Compound & Symmetry & Case & Method & Remark & Result \\
\hline
an isolated pair of neutral Ni and Ru atoms & - & lowest electronic state found, classical scattering by the repulsive part of the potential, by centre-of-mass energy & scalar-relativistic r2SCAN & not checked against measurements & momentum-transfer cross section (at 100 eV) 3.74 Å²; momentum-transfer cross section (at 300 eV) 2.41 Å²; momentum-transfer cross section (at 1000 eV) 1.38 Å²; momentum-transfer cross section (at 3000 eV) 0.752 Å² \\
amorphous InGaZnO4 of low density (5.24 g/cm³) & - & In atom (bonded to 6 O; 2.72 Å from the defect) at an O vacancy holding two H (charge +2; as one H on metal and a hydroxyl; the missing O was bonded to 2 In and 1 Ga; nearest metals Ga at 1.8 Å, In at 2.3 Å, In at 2.4 Å, Ga at 3.2 Å and In at 3.4 Å) & HSE06 on r2SCAN geometries & such values missed their lab check, which had only other elements; a learned potential made the glass & quadrupole coupling C_Q of ¹¹⁵In -286 MHz \\
self-supporting (101)-cut sheet of tetragonal anatase (I41/amd) TiO$_2$ made up of 4 layers of cations & - & 2×1 cell, with 1 × (O replaced by 2 F) on each face per 39 Å² cell & r2SCAN+rVV10 & not checked against measurements & mean cation Bader charge in cation layer 1 (counted from the surface, mean of both faces) 2.35 e; mean cation Bader charge in cation layer 2 (counted from the surface, mean of both faces) 2.36 e \\
unsupported (211) nanosheet comprising 5 cationic layers of antipolar Pbca-HfO$_2$ & - & clean surfaces, biaxial strain ε = +1.5%, indices of the 10.0 × 5.2 × 5.0 Å bulk cell & one-shot HSE06 on r2SCAN+rVV10 orbitals and geometries & not checked against measurements; the k-mesh can miss a band edge & electron affinity (from the bulk band edge, mean of both faces) 2.17 eV \\
the gas-phase reaction Rh(EtCp)(chd) + NH3 → Rh(NH2)(chd) + EtCpH & - & chd: 1,3-cyclohexadiene & transition-state theory on r2SCAN-D4//PBE0-D3(BJ) & not checked against measurements; the saddle lies below the separated products; the barrier from the reactants' complex may be much higher & log10 of the rate per molecule in s⁻¹ under 100 Pa of the co-reactant (200 °C) -13.4; log10 of the rate per molecule in s⁻¹ under 100 Pa of the co-reactant (300 °C) -10.7; log10 of the rate per molecule in s⁻¹ under 100 Pa of the co-reactant (400 °C) -8.7 \\
SiO$_2$(101) surface (α-cristobalite) bearing 4.9 OH/nm² as single silanols & - & reaction O-SiMe3* + [AlMe2(OiPr)]2 → O-Al2Me3(OiPr)2* + SiMe4 (inhibitor's displacement; following O-H* + SiMe3(NMe2) → O-SiMe3* + HNMe2; the grafted Si is bonded to one O of the surface), 1.63 nm² supercell & HSE06-D3(BJ)//r2SCAN+rVV10 & not checked against measurements & adsorption energy before reaction (negative if bound) -1.02 eV; reaction energy (from the separated reactants to the separated products) -0.97 eV; reaction energy (from the separated reactants to the separated products, at the best site found) -1.10 eV; reaction energy (from the separated reactants to the adsorbed products, before desorption) -1.36 eV; desorption energy of the gaseous product 0.39 eV \\
wurtzite Zn0.67Mg0.33O with uncompensated vacancies on 4.17% of the O sites & - & stress-free, one quasi-random Zn32Mg16O46 cell, single domain & r2SCAN & not checked against measurements & piezoelectric constant e33 1.34 C/m²; piezoelectric constant e31 -0.55 C/m²; piezoelectric constant e15 -0.38 C/m²; piezoelectric constant e31,f of a clamped film -1.27 C/m² \\
p(2×1)-O/Mo(110) (0.5 ML, threefold hollow) & - & surface Mo atom (bonded to O and 10 Mo, and to O and Mo of the adsorbate; 1.3 Å below the adsorbate-free surface's top heavy atom) beside intact adsorbed MoO2Cl2, adsorbate coverage of 0.89 per nm² & r2SCAN on r2SCAN+rVV10 geometries & partly dissociated, with a bond stretched by over 18% & Bader charge of Mo (ground state) 0.49 e; Bader charge of Mo (with the core hole, counting its charge) 0.02 e \\
pristine α-Al$_2$O$_3$(0001) & - & O atom (in CHO2; bonded to C, and to Al of the surface) of reacted HCOOH (split into CHO2 (on Al) and H (on O)), adsorbate coverage of 0.73 per nm² & PBEsol ΔSCF on r2SCAN+rVV10 geometries & other products may be lower & core-level O 1s binding energy (from the vacuum level of the adsorbate-free surface, calibrated to one measured line) 537.37 eV; core-level O 1s binding-energy shift (relative to the substrate's own line) 1.90 eV \\
c-Si & - & Sn–Si complex (Sn$_{Si}$–Si$_{i}$), charge +1, spin 1/2, about Cs symmetry, nucleus: Si with 4 Si at 2.35 to 2.38 Å, 3.06 Å from the atom with the most spin, mean of 2 alike & DD-PBE0 on HSE06 geometries & this charge is never the stable one; the isotropic part lacks core polarization & isotropic ²⁹Si hyperfine coupling a -15.9 MHz; axial ²⁹Si hyperfine coupling b (A∥ = a + 2b) -1.43 MHz \\
gas-phase silylation Cu(hfac)(vtms) + SiH4 → Cu(SiH3)(vtms) + Hhfac & - & Hhfac: hexafluoroacetylacetone (enol), hfac: hexafluoroacetylacetonate, vtms: vinyltrimethylsilane, SiC5H12 & ωB97X-D3(BJ) & - & activation entropy at 298 K and 1 bar (from separated reactants, singlet path) -134.4 J/(mol K); zero-point contribution to the activation enthalpy (from separated reactants, singlet path) -4.1 kJ/mol \\
amorphous Si$_{36}$O$_{75}$H$_6$ cell representing SiO$_2$ with one OH per six silicon atoms & - & one triplet O2 molecule, lowest-energy interstitial site of one cell, centre 3 Å from the nearest pristine host atom, shortest nonbonded contact O···O 2.97 Å & PBE0-D3(BJ) on r2SCAN+rVV10 geometries & not checked against measurements; the glass is a bond-switching model; the search can miss sites where the gas takes an electron or reacts & solution energy (from the free gas, negative if bound) -0.19 eV \\
gas-phase dissociative electron attachment e⁻ + ZrCl2(OiPr) → ZrCl2 + OiPr⁻ & - & - & B2GP-PLYP-D3(BJ)//ωB97X-D3(BJ) & not checked against measurements & thermochemical threshold energy at 0 K 3.70 eV \\
a-InGaZnO (In:Ga:Zn = 1:4:1) & - & O atom (bonded to 1 In, 1 Ga and 2 Zn; 3.66 Å from the defect) at interstitial H (charge -1; as H on metal; nearest metals Ga at 1.5 Å, Zn at 1.7 Å, Ga at 2.9 Å, Ga at 3.3 Å and Ga at 3.4 Å) & r2SCAN & not checked against measurements; a learned potential made the glass; usually not the lowest form at this charge; without the cell's charged background, about 0.2 eV higher per unit of positive charge; with the core hole its sign may differ & initial-state O 1s binding-energy shift (relative to its element's mean in the defect-free film) 0.64 eV; initial-state O 1s binding-energy shift (relative to the same atom without the defect) 0.02 eV \\
gaseous RuBr4 & - & name: ruthenium tetrabromide & B2GP-PLYP-D3(BJ)//ωB97X-D3(BJ) & not checked against measurements & vertical ionization energy 8.67 eV; adiabatic ionization energy 8.69 eV \\
NF$_3$ adsorbed on the clean AlN(10$\bar{1}$0) surface & - & coverage 1.08 per nm², reacted: split into N (on N) and 3 × F (on Al), 3 F-N bonds opened & HSE06-D3//r2SCAN+rVV10 & not checked against measurements; other products may be lower & reactive adsorption energy from the gas (negative if exothermic) -10.61 eV \\
ZrF$_4$ bulk & C2/c & etch reaction ZrF4(s) + 4 CH4(g) → Zr(CH3)4(g) + 4 HF(g) & r2SCAN+rVV10 & - & overall reaction energy per atom removed 12.60 eV \\
elementary step O$_2$* → 2O* on Ir(111) in the presence of 3.1 acac* per nm² & - & 1.61 nm² cell, acac: acetylacetonate & harmonic transition-state theory on rev-vdW-DF2 & this method missed its lab check on clean surfaces' barriers; the layer rearranges into a lower form than its reference; the layer has a lower arrangement that the search missed; the barrier may be far too high, as the path may not begin at the reactant's lowest pose; counts from the reactant's rearranged layer; the top may be too high, as its layer is in a higher form than the reactant's; the search may have missed a lower arrangement of the layer & log10 of the backward rate constant in s⁻¹ (300 °C, per site at unit coverages) -9.4 \\
cubic Ru & #225 & under [100] uniaxial tensile stress & r2SCAN & past the first instability in r2SCAN & transverse strain (along [010], at 22.5% tensile strain) -4.9 %; transverse strain (along [010], at 25% tensile strain) -5.4 %; transverse strain (along [010], at 27.5% tensile strain) -5.8 %; transverse strain (along [010], at 30% tensile strain) -6.3 % \\
the gas-phase reaction InMe2(nBu) → InMe2 + nBu & - & - & PBE0-D3(BJ) & - & In-C distance to the leaving ligand in the reactant 2.178 Å; total Wiberg-Mayer bond order to the leaving ligand 0.82; relaxed force constant of the bond that breaks 176 N/m; Bader charge on the leaving ligand in the reactant -0.39 e; electronic dissociation energy to unrelaxed fragments 284 kJ/mol \\
B4 ZnO & - & In–vacancy complex (In$_{Zn}$–Va$_{Zn}$), charge 0, spin 1/2, about C1 symmetry, nucleus: Zn with 4 O at 1.92 to 2.01 Å, 2.01 Å from the atom with the most spin & PBEsol on HSE06 geometries & the isotropic part lacks core polarization & isotropic ⁶⁷Zn hyperfine coupling a -12.9 MHz; axial ⁶⁷Zn hyperfine coupling b (A∥ = a + 2b) 2.63 MHz \\
metal-insulator-metal stack of monoclinic (010) HfO$_2$ with (001) TiN electrodes and an additional oxygen dose of 7.5 × 10¹⁴ atoms/cm² & - & O atom (bonded to 2 Ti at 1.76 to 2.13 Å and 1 Hf at 2.09 Å; 3.1 Å from the defect's centre; 2.0 Å into the monoclinic HfO2(010) from the electrode's outer plane) at Si on Hf's site (3.4 Å into the monoclinic HfO2(010) from the electrode's outer plane) in a stack & PBEsol ΔSCF on r2SCAN geometries & atoms' shifts narrowly missed their lab check; one small model of the interface; the oxide's binding energies are probably too high & core-level O 1s binding energy (from the Fermi level, calibrated to one measured line) 529.98 eV \\
the Σ3 (112)[1-10] symmetric tilt grain boundary in fcc Au & - & - & PBEsol & not checked against measurements & work of separation 2.01 J/m² \\
bare TiN(100) versus amorphous SiO2 with 4.1 OH per nm² & - & initial uptake of MoCl5 after the inhibitor pyridine (100 Pa; a full layer wherever it stays), precursor at 10 Pa & transition-state theory on optB88-vdW//r2SCAN+rVV10 (no better than guessing on published processes) & r2SCAN+rVV10 missed its lab check on sticking probabilities; first steps on ideal surfaces, not a film's selectivity; one patch of a glass that a learned potential made; the limits are for a further step that takes 1 s or no time; the slab has a lower form; this approach missed its lab check on selectivity; uptake on SiO2 may be too low; uptake on TiN(100) may be too high & lower limit of log10 of the uptake rate on TiN(100) over that on SiO2 (400 °C) -2.3; lower limit of log10 of the uptake rate on TiN(100) over that on SiO2 (550 °C) -4.7; upper limit of log10 of the uptake rate on TiN(100) over that on SiO2 (400 °C) 0.4; upper limit of log10 of the uptake rate on TiN(100) over that on SiO2 (550 °C) 1.0 \\
monoclinic ZrHfO$_4$ & #7 & Ga–Si complex (Ga$_{Hf}$–Si$_{Hf}$), polar orthorhombic phase, Hf and Zr in alternate (001) planes, charge -1, atom: Si with 4 O at 1.64 to 1.69 Å, part of the defect & r2SCAN ΔSCF & such values missed their lab check; the frozen core may make Si's shifts 10 to 20% too large & core-level Si 2p binding-energy shift (relative to Si on Hf's site at charge 0) -0.38 eV; initial-state part of the Si 2p shift (relative to Si on Hf's site at charge 0) -0.34 eV; final-state (screening) part of the Si 2p shift (relative to Si on Hf's site at charge 0) -0.04 eV \\
the gas-phase dissociative electron attachment e⁻ + TiF2Cl2 → TiF2Cl⁻ + Cl & - & - & CCSD(T)//ωB97X-D3(BJ) & not checked against measurements; some of this molecule's thresholds have a large triples correction; a ground state's spin is unsure & thermochemical threshold energy at 0 K 2.66 eV \\
HCl/β-Si$_3$N$_4$(0001) with 6.0 F nm⁻² and 6.0 NH nm⁻² & - & non-dissociative adsorption, θ = 0.67 nm⁻² & RPA@PBEsol//r2SCAN+rVV10 & not checked against measurements & adsorption energy (negative if bound) -0.17 eV \\
gas-phase dissociation InMe2(NEtMe) → InMe(NEtMe) + CH3 & - & - & B2GP-PLYP-D3(BJ)//ωB97X-D3(BJ) & not checked against measurements & bond dissociation energy at 0 K 2.64 eV \\
PtBr$_2$(CO) + CO dissociation channel of the isolated PtBr$_2$(CO)$_2$ molecule & - & - & PBE0-D3(BJ)//ωB97X-D3(BJ) & not checked against measurements & bond dissociation energy at 0 K 1.83 eV \\
exchange reaction AlH(CH$_3$)$_2$(g) + SiH$_2$I$_2$(g) → Al(CH$_3$)$_2$I(g) + SiH$_3$I(g) & - & - & CCSD(T)//ωB97X-D3(BJ) & not checked against measurements & reaction enthalpy at 298 K -86.0 kJ/mol \\
clean C54-TiSi$_2$(001) & - & C atom (bonded to 3 H and N; one of 2 alike) of intact adsorbed SiMe3(NMe2), adsorbate coverage of 0.64 per nm² & r2SCAN ΔSCF on r2SCAN+rVV10 geometries & not checked against measurements; the thin slab distorts; the surface is metastable, as it has a lower form; a bond of the surface opens & core-level C 1s binding-energy shift (relative to C bonded to 3 H and N in gaseous SiMe3(NMe2), after adding the adsorbate-free surface's work function) -1.13 eV; initial-state part of the C 1s shift (relative to C bonded to 3 H and N in gaseous SiMe3(NMe2), after adding the adsorbate-free surface's work function) 0.89 eV; final-state (screening) part of the C 1s shift (relative to C bonded to 3 H and N in gaseous SiMe3(NMe2), after adding the adsorbate-free surface's work function) -2.02 eV \\
otherwise Cl-covered Si(001)-2×1 & - & reaction SiCl2(g) → SiCl2* (addition to dangling bonds; the Si atom bridges the two sites) at the two atoms of one dimer (bare Ge and bare Ge), 2.36 nm² cell & HSE06-D3(BJ)//r2SCAN+rVV10 & not checked against measurements; one of the step's bonds has already formed & adsorption energy before reaction (negative if bound) -1.56 eV \\